DFT results

| formula | symmetry | case | theory | remark | result |
|---|---|---|---|---|---|
| hafnium dioxide | #29 | strontium atom occupying a hafnium lattice site, N↑ − N↓ equivalent to 0 μB at q = 0 and 1 μB at q = -1 | HSE06 | one charge is never the lowest (negative U) | charge-state transition level (0/-1) referenced to the VBM 1.30 eV; charge-state transition level (0/-1) under the CBM 4.79 eV |
| HfHCl3 + AlH3 → HfH2Cl2 + AlH2Cl (gas-phase ligand exchange) | - | - | ωB97X-D3(BJ) | - | new Hf–H bond length in the first product 1.84 Å; BO_Mayer(Hf–H) of the new bond in product 1 0.97; Hirshfeld atomic charge of hafnium in product 1 0.69 e; length of the newly formed Al–Cl bond in the second product 2.10 Å; Mayer bond order of the new Al-Cl bond in the second product 1.18; Hirshfeld charge on Al in the second product 0.52 e |
| hafnium zirconate | #7 | interstitial hydrogen atom complexed with an aluminum atom occupying a zirconium lattice site, net magnetization 1 μB (q = -1), 0 μB (q = -2), metastable geometry for q = -1 | r²SCAN | one charge is never the lowest (negative U); the host also self-traps holes; from an extrapolated curve; such barriers missed their lab check, and real ones can be far lower | classical hole capture barrier at charge -2 from the configuration coordinate diagram 0.01 eV |
| Cl-for-O substitution in amorphous Ga-Zn oxide with 2 Ga to every 1 Zn | - | mean over sites, Fermi level at the conduction band minimum, against ½Cl2 and ½O2 | r²SCAN | a learned potential made the glass; not checked against measurements; some of its traps are shallow in r2SCAN, and may ionise in a larger cell | formation energy in charge state -1 2.98 eV |
| polar Pca2₁ ZrO2 with cation-site fractions of 6.25% Sr and 12.5% Ta | - | cell and ions relaxed to zero stress, single Zr26Ta4Sr2O64 SQS cell | LDA | - | tr(ε^S)/3 (static, relative) 27.6; static k value along the long a-axis at fixed strain 22.4; strain-clamped static dielectric constant εbb 30.8; ε33^S (static, polar axis c) 29.5 |
| amorphous In-Ga-Zn oxide (In:Ga:Zn = 2:3:1) | - | O atom (bonded to 2 In and 1 Ga; to 2 In, 1 Ga and 1 Zn without the defect; 2.84 Å from the defect) at an O vacancy holding one H (charge -1; as H on metal; the missing O was bonded to 2 In, 1 Ga and 1 Zn; nearest metals In at 1.7 Å, Zn at 2.2 Å, Ga at 2.3 Å, In at 3.1 Å and Ga at 3.4 Å) | LAK on r2SCAN geometries | such values missed their lab check; a learned potential made the glass; it may ionize in a larger cell; metals trap two of the electrons, and in HSE06 such forms are almost never as stable as charge +1 | C_Q(¹⁷O) 5.51 MHz |
| BN | F-43m | C on B's site next to O on N's site, in its lowest form at each charge | HSE06 | not checked against measurements | change in defect formation energy at +1.5% volumetric strain under hydrostatic deformation, charge state -1, Fermi level at the VBM -228 meV; formation energy shift for q = -1 at EF = EV under +2% in-plane biaxial strain on (001), energetically preferred orientation -876 meV; change in defect formation energy at -1% strain under uniaxial stress along [110] for charge state -1, most favorable orientation, Fermi level at the VBM -128 meV; change in defect formation energy at +1% strain under uniaxial stress along [110] for charge state -1, most favorable orientation, Fermi level at the VBM -296 meV |
| trigermanium tetranitride | #176 | β-Si3N4 prototype, stretched along [0001] with all other strains free to relax | HSE06 on r2SCAN geometries | the same calculation in r2SCAN missed its lab check | estimated ideal tensile strength σ_ideal at the r2SCAN peak-stress strain 42.0 GPa |
| hydroxylated In2O3 (bixbyite) (111), 3.4 bridging OH/nm^2 | - | reaction OH* + phenol → OPh* + H2O (surface group's replacement), surface supercell of 1.78 nm² | RPBE//r2SCAN+rVV10 | not checked against measurements; the product isn't quite the equation's | net reaction energy including product desorption, from separated reactants to separated products 0.43 eV; E(adsorbed products) − E(separated reactants), before desorption 0.12 eV; E_des of the gaseous product 0.31 eV |
| zinc-blende Al0.67Sc0.33N co-doped with 4.17% Zn on the cation sublattice and 4.17% O on the anion sublattice | - | cell and ions relaxed to zero stress, single Al30Sc16Zn2N46O2 SQS cell | r²SCAN | not checked against measurements | a-axis lattice constant 4.544 Å |
| indium monophosphide | #216 | interstitial Cu atom at the In-type core of a perfect 60-degree dislocation, Burgers vector 1/2⟨110⟩, line along ⟨110⟩, glide plane (111), core structure: glide set, with a 5/7 ring and a single period, one defect per 16.7 Å of line | HSE06 on r2SCAN geometries | the same calculation in r2SCAN missed its lab check in Si; includes the potential of a charged line, which depends on the cell | segregation energy to the dislocation with EF at VBM + 0.24 eV, sign chosen so that positive means attraction 0.08 eV; segregation energy to the dislocation with EF at VBM + 1.2 eV, sign chosen so that positive means attraction 0.50 eV |
| O dangling bond (backed by three Hf) with F in place of the O near the interface of amorphous HfO2 on monolayer WS2 | - | z = 1.9 Å into amorphous HfO2, with z = 0 at interface 1 | HSE06+D3(BJ) | one site in one model | net spin magnetic moment in charge state 0 0.00 μB; minimum bond length at the F atom (F–Hf bond), charge state 0 2.221 Å; IAO charge of the F atom, charge state 0 -0.56 e |